First-principles data

ferroelectric o-phase (Pca21) HfO2 (001) layer between two grounded Mo (110) contacts, 8 cation planes thick, bcc Mo strained to fit the film, abrupt single-domain model, polarization counted from cubic fluorite, with 1/2 O added and 1/2 H added for each outermost cation at its top interface, at the bottom electrode
functional: PBEsol with a finer k-mesh on r2SCAN+rVV10 geometries
remark: the same calculation in r2SCAN+rVV10 missed its lab check; includes any change in the interface's bonding
electron barrier change ΔΦn upon polarization switching (away from the electrode minus toward it): -0.51 eV

ferroelectric orthorhombic (Pca2_1) HfO2(111) sandwiched between short-circuited Au(111) electrodes, thickness 6 cation planes, fcc-Au strained in plane to the ferroelectric, atomically sharp interfaces, monodomain, polarization with respect to the cubic fluorite phase
functional: PBEsol with a finer k-mesh on r2SCAN+rVV10 geometries
remark: the same calculation in r2SCAN+rVV10 missed its lab check; the electrode is strained by up to 7.7%; an electrode reconstructed; includes any change in the interface's bonding
electron barrier change ΔΦn upon polarization switching (away from the electrode minus toward it): 0.51 eV

short-circuited NbN(110)/Hf0.5Zr0.5O2(001)/NbN(110) capacitor with a ferroelectric Pca2_1 film, 8 cation monolayers, chemically ordered, rocksalt NbN epitaxially strained to the ferroelectric, atomically sharp interfaces, monodomain, P referenced to the Fm-3m fluorite phase
functional: RPBE on r2SCAN+rVV10 geometries
remark: the same calculation in r2SCAN+rVV10 missed its lab check; includes any change in the interface's bonding
electron barrier change ΔΦn upon polarization switching (away from the electrode minus toward it): 1.45 eV

MFM capacitor at V = 0 (film: Pca21 Hf0.5Zr0.5O2 (001), both electrodes: IrO2 (100) with O termination), 8 cation planes thick, ordered alloy, rutile IrO2 strained to fit the film, abrupt single-domain model, polarization counted from cubic fluorite, with 1/2 O added and 1/2 H added for each outermost cation at its top interface, at the bottom electrode
functional: PBEsol with a finer k-mesh on r2SCAN+rVV10 geometries
remark: the same calculation in r2SCAN+rVV10 missed its lab check; sensitive to spin; includes any change in the interface's bonding
electron barrier change ΔΦn upon polarization switching (away from the electrode minus toward it): 1.83 eV

MFM capacitor at V = 0 (film: Pca21 HfO2 (001), both electrodes: VN (111) with N termination), film thickness 8 cation planes, misfit strain taken up by rock-salt VN, sharp interfaces, no domain walls, P measured from cubic fluorite
functional: LDA on r2SCAN+rVV10 geometries
remark: the same calculation in r2SCAN+rVV10 missed its lab check; an electrode reconstructed; includes any change in the interface's bonding
electron barrier change ΔΦn upon polarization switching (away from the electrode minus toward it): -1.89 eV

a shorted capacitor of polar (Pca21) Hf0.5Zr0.5O2 (111) between Rh(111) electrodes, 6 cation planes thick, ordered alloy, fcc Rh strained to fit the film, abrupt single-domain model, polarization counted from cubic fluorite, with 1/2 O removed and 1/2 N added for each outermost cation at its top interface, at the top electrode
functional: TASK on r2SCAN+rVV10 geometries
remark: the same calculation in r2SCAN+rVV10 missed its lab check; includes any change in the interface's bonding
electron barrier change ΔΦn upon polarization switching (away from the electrode minus toward it): 0.16 eV

(001)-oriented ferroelectric PbZr0.5Ti0.5O3 film (P4mm) sandwiched between short-circuited nickel-terminated NiAl(001) electrodes, 17 cation planes thick, ending in (Zr,Ti)O2, ordered alloy, CsCl-type NiAl strained to fit the film, abrupt single-domain model
functional: PBEsol with a finer k-mesh on r2SCAN+rVV10 geometries
remark: the same calculation in r2SCAN+rVV10 missed its lab check; carriers spilled into the film in r2SCAN+rVV10, so barriers and fields reflect a pinned band edge, not the interface; includes any change in the interface's bonding
electron barrier change ΔΦn upon polarization switching (away from the electrode minus toward it): 1.26 eV

ferroelectric o-phase (Pca21) Hf0.5Zr0.5O2 (001) layer between two grounded W (110) contacts, 8 cation planes thick, ordered alloy, bcc W strained to fit the film, abrupt single-domain model, polarization counted from cubic fluorite, with 1/2 F added for each outermost cation at its top interface, at the top electrode
functional: r2SCAN+rVV10
remark: this method missed its lab check; includes any change in the interface's bonding
electron barrier change ΔΦn upon polarization switching (away from the electrode minus toward it): -0.78 eV
λ_eff of the electrode/film interface: -0.056 Å

a shorted capacitor of wurtzite GaN (0001) between VO2-ended SrVO3(001) electrodes, 8 cation planes thick, cubic perovskite SrVO3 strained to fit the film, abrupt single-domain model
functional: spin-polarized r2SCAN+rVV10 on geometries relaxed without spin
remark: the same calculation in r2SCAN+rVV10 missed its lab check; an electrode reconstructed; sensitive to spin; a band edge is near the Fermi level in r2SCAN+rVV10, so carriers may spill into the film; includes any change in the interface's bonding
electron barrier change ΔΦn upon polarization switching (away from the electrode minus toward it): 1.99 eV

a shorted capacitor of tetragonal (P4mm) PbTiO3 (001) between RuO2-ended SrRuO3(001) electrodes, 17 cation planes thick, ending in PbO, cubic perovskite SrRuO3 strained to fit the film, abrupt single-domain model, with Ca in place of all the outermost cations at its top interface, at the top electrode
functional: PBEsol with a finer k-mesh on r2SCAN+rVV10 geometries
remark: the same calculation in r2SCAN+rVV10 missed its lab check; sensitive to spin; a band edge is near the Fermi level in r2SCAN+rVV10, so carriers may spill into the film; includes any change in the interface's bonding
electron barrier change ΔΦn upon polarization switching (away from the electrode minus toward it): 1.27 eV

short-circuited metal-insulator-metal stack (metal: Pt(111), insulator: wurtzite Al0.67Sc0.33N(0001)), 8 cation planes thick, ordered alloy with zigzag chains of the rarer cation, fcc Pt strained to fit the film, abrupt single-domain model, with Al in place of the metal of the electrode's first plane at its top interface, at the top electrode
functional: PBEsol with a finer k-mesh on r2SCAN+rVV10 geometries
remark: the same calculation in r2SCAN+rVV10 missed its lab check; an electrode reconstructed; includes any change in the interface's bonding
electron barrier change ΔΦn upon polarization switching (away from the electrode minus toward it): 0.67 eV

ferroelectric orthorhombic (Pca2_1) Hf0.5Zr0.5O2(111) sandwiched between short-circuited Pt(111) electrodes, 6 cation planes thick, ordered alloy, fcc Pt strained to fit the film, abrupt single-domain model, polarization counted from cubic fluorite, with 1 O removed for each outermost cation at its top interface, at the bottom electrode
functional: PBEsol on r2SCAN+rVV10 geometries
remark: the same calculation in r2SCAN+rVV10 missed its lab check; an electrode reconstructed; includes any change in the interface's bonding
electron barrier change ΔΦn upon polarization switching (away from the electrode minus toward it): -0.17 eV

ferroelectric orthorhombic (Pca2_1) Hf0.5Zr0.5O2(111) sandwiched between short-circuited Ir(111) electrodes, 6 cation planes thick, ordered alloy, fcc Ir strained to fit the film, abrupt single-domain model, polarization counted from cubic fluorite, with 1/2 O added for each outermost cation at its top interface, at the top electrode
functional: LDA on r2SCAN+rVV10 geometries
remark: the same calculation in r2SCAN+rVV10 missed its lab check; includes any change in the interface's bonding
electron barrier change ΔΦn upon polarization switching (away from the electrode minus toward it): 0.24 eV

MFM capacitor at V = 0 (film: Pca21 ZrO2 (001), both electrodes: MoN (0001) with N termination), monodomain ferroelectric 8 cation layers thick, NiAs-phase MoN strained to be commensurate with it, sharp interfaces, zero of polarization at cubic fluorite
functional: RPBE on r2SCAN+rVV10 geometries
remark: the same calculation in r2SCAN+rVV10 missed its lab check; the electrode is strained by up to 7.6%; an electrode reconstructed; includes any change in the interface's bonding
electron barrier change ΔΦn upon polarization switching (away from the electrode minus toward it): -1.67 eV

metal-ferroelectric-metal stack of (001)-oriented P4mm BaTiO3 and Pt(001) electrodes at zero bias, 17 cation planes thick, ending in BaO, fcc Pt strained to fit the film, abrupt single-domain model, with Pb in place of all the outermost cations at its top interface, at the bottom electrode
functional: TASK on r2SCAN+rVV10 geometries
remark: the same calculation in r2SCAN+rVV10 missed its lab check; includes any change in the interface's bonding
electron barrier change ΔΦn upon polarization switching (away from the electrode minus toward it): -0.54 eV

MFM capacitor at V = 0 (film: Pca21 ZrO2 (001), both electrodes: TiN (111) with N termination), film thickness 8 cation planes, misfit strain taken up by rock-salt TiN, sharp interfaces, no domain walls, P measured from cubic fluorite
functional: RPBE on r2SCAN+rVV10 geometries
remark: the same calculation in r2SCAN+rVV10 missed its lab check; an electrode reconstructed; includes any change in the interface's bonding
electron barrier change ΔΦn upon polarization switching (away from the electrode minus toward it): -1.54 eV